Computed values

harmonic transition-state theory on optB88-vdW//rev-vdW-DF2 predicts that the dissociation step *CHCHCCO → *CHCHC + *CO on the (100) facet of Rh (remark: the same calculation in rev-vdW-DF2 missed its lab check on barriers) has a base-10 logarithm of the forward reaction rate constant in s⁻¹ at 200 °C of 7.9, a base-10 logarithm of the forward reaction rate constant in s⁻¹ at 300 °C of 8.8, a base-10 logarithm of the forward reaction rate constant in s⁻¹ at 400 °C of 9.5 and a log10 kb (s⁻¹ per site, unit coverages) at 300 °C of 3.3.
ωB97X-D3(BJ) gives gaseous Sc(NH2)Br2 a dipole moment μ of 2.90 D.
r2SCAN+rVV10 predicts that Mg,W-codoped polar orthorhombic Hf₀.₅Zr₀.₅O₂ (Pca2₁) with 6.25% Mg and 6.25% W on the cation sites (σ = 0, single SQS configuration, Hf₁₄Zr₁₄Mg₂W₂O₆₄) (remark: not checked against measurements) has an average ion-clamped dielectric constant ε∞ of 4.95.
optB88-vdW//rev-vdW-DF2 predicts that the reaction Ru(C2H5)Cp(CO)2* → Ru(C2H5)(CO)2* + (Cp)* on Ru(0001) precovered with 3.1 C2H5 per nm² (in-plane cell area 1.59 nm²) (remark: the same calculation in rev-vdW-DF2 missed its lab check on clean surfaces' barriers; the barrier may be too high, as the path starts above the reactants' lowest state; the path may rise further; any barrier to entering the layer is left out; only an estimate, as no saddle converged) has an energy of the activated complex relative to the reactant in the gas phase of -2.02 eV.
HSE gives Mn on the Hf site in ordered Hf₀.₅Zr₀.₅O₂ in #7 (polar orthorhombic phase, Hf and Zr in alternate (001) planes, charge -2, spin 5/2, about C1 symmetry, nucleus: Zr with 7 O at 2.06 to 2.26 Å, 3.43 Å from the atom with the most spin) (remark: hardly checked against measurements for such a metal; the isotropic part is numerically unsure by about 3 MHz; the isotropic part lacks core polarization) a smallest-magnitude principal value of the ⁹¹Zr hyperfine tensor of -0.09 MHz, an intermediate-magnitude principal value of the ⁹¹Zr hyperfine tensor of -0.12 MHz and a zirconium-91 principal hyperfine coupling (largest in magnitude) of -0.62 MHz.
r2SCAN ΔSCF predicts that a pair made of S on the N site and Ca on the Al site in AlN (charge 0, atom: S with 3 Al at 2.18 Å and 1 Ca at 2.47 Å, part of the defect) (remark: such values missed their lab check, which had only other elements) has a S 2p core-level binding energy shift relative to substitutional S on the N site in charge state +1 of -0.77 eV, an initial-state S 2p binding-energy shift with respect to the S_N defect with charge +1 of -0.79 eV and a final-state screening term in ΔEB(S 2p) relative to S_N(q = +1) of 0.02 eV.
r²SCAN gives brittle cleavage along a (100) sheet of Zr solutes occupying Mo lattice sites in Mo in #229 (2.52 Zr atoms/nm² (1 per 4 primitive surface cells), charge-neutral supercell, cleaved between atomic layers 1.58 Å apart) (remark: r2SCAN probably overstates the clean faces' magnetism) an energy per unit area to pull the two half-crystals rigidly apart by 0.25 Å of 0.422 J/m2, an energy per unit area to pull the two half-crystals rigidly apart by 0.45 Å of 1.106 J/m2, an energy per unit area to pull the two half-crystals rigidly apart by 0.65 Å of 1.891 J/m2, an energy per unit area to pull the two half-crystals rigidly apart by 0.9 Å of 2.856 J/m2, an energy per unit area to pull the two half-crystals rigidly apart by 1.4 Å of 4.431 J/m2 and an energy per unit area to pull the two half-crystals rigidly apart by 2.2 Å of 5.921 J/m2.
RPBE//rev-vdW-DF2 gives the reaction CHNH2* → NH2* + CH* on Si-terminated Mo5Si3(110) a transition-state energy relative to the adsorbed reactant of 0.87 eV.
HSE gives Ga substituting for Si near the SiO₂/GaN interfaces on both polar faces (5.7 Å into amorphous SiO₂ from interface 2 (N face, (0001̄), of GaN), site bonded to 4 O) (remark: one site in one model; shallow levels aren't counted) a stable defect charge at EF − EV = 0, with EV that of GaN of 0.00 e and a q(EF = E_CBM), GaN of -1 e.
HSE06 on r2SCAN geometries predicts that an O atom (bonded to 4 Zn at 1.90 to 2.10 Å) in a-InZnO (In:Zn = 1:2) (pristine, quenched model 5) (remark: such values missed their lab check; a learned potential made the glass) has a ¹⁷O NMR quadrupolar coupling parameter C_Q of 1.86 MHz.
r²SCAN gives an O atom (bonded to 2 In, 1 Ga and 1 Zn at 1.95 to 2.28 Å) in amorphous indium gallium zinc oxide with an atomic ratio of In:Ga:Zn = 3:2:1 (pristine, quenched model 3) (remark: such values missed their lab check; a learned potential made the glass) a ¹⁷O NMR quadrupolar coupling parameter C_Q of 1.43 MHz and an asymmetry parameter η of the electric field gradient tensor of 0.34.
r2SCAN on HSE06 geometries gives a pair made of Sn on the Hf site and N on the O site in monoclinic HfO₂ (charge 0, spin 1/2, on the O site with 3 Hf at a mean 2.08 Å, about C1 symmetry, nucleus: O with 3 Hf at 2.03 to 2.14 Å, 2.87 Å from the atom with the most spin) (remark: this charge is never the stable one; in a test radical the isotropic part was over 25% off the all-electron value) a ¹⁷O A_iso of -8.69 MHz and a uniaxial hyperfine constant b of the oxygen-17 nucleus (A∥ = a + 2b) of -5.13 MHz.
HSE06 + transition-state theory with r2SCAN prefactors gives H interstitial in amorphous In-Si-O (In:Si = 14:1) (152-atom model no. 3) (remark: a learned potential made the glass; the activation energy is too high, to judge by measurements on In-Ga-Zn oxides) a lg(D / cm² s⁻¹) at 100 °C for q = +1 of -18.4, a lg(D / cm² s⁻¹) at 200 °C for q = +1 of -14.8, a lg(D / cm² s⁻¹) at 300 °C for q = +1 of -12.4 and a lg(D / cm² s⁻¹) at 400 °C for q = +1 of -10.8.
r2SCAN molecular dynamics predicts that a PKA on the Mg sublattice of MgO in #225 (74 eV PKA bonded to 6 O, 184-atom supercell, 0 K, recoil along [-1 0.09 0.76], 37° from the direction to a bonded neighbor, impact parameter 0.5 Å relative to the Mg atom 2.9 Å ahead, single trajectory) has a time of maximum potential energy of 42.9 fs, a PKA displacement at the potential energy maximum of 2.83 Å, a shortest Mg-Mg interatomic distance in the supercell during the trajectory of 1.07 Å, a minimum Mg–O distance reached in the cell of 1.27 Å and a shortest O-O interatomic distance in the supercell during the trajectory of 1.85 Å.
r²SCAN gives C bound to the Si vacancy in NbSi₂ in #180 (remark: not checked against measurements) a log10 of the vacancy concentration per host atom required to trap 50% of the C at 100 °C of -25.7, a log10 of the vacancy concentration per host atom required to trap 50% of the C at 400 °C of -14.5 and a log10 of the vacancy concentration per host atom required to trap 50% of the C at 800 °C of -9.4.
r2SCAN+rVV10//rev-vdW-DF2 predicts that the Si₂H₆* → 2SiH₃* step on Si-terminated Mo₃Si(110) + 7.4 Br/nm² (in-plane cell area 1.35 nm²) (remark: not checked against measurements; the layer rearranges into a higher form than its reference, and a lower one may exist; an adsorbed state may be short-lived) has an energy change of the surface reaction, each species adsorbed on its own of 0.70 eV.